{"compound": "Rh2CrSn", "space_group": "I4/mmm, tetragonal", "method": "r²SCAN", "shear modulus [GPa]": 93, "Young's modulus [GPa]": 240}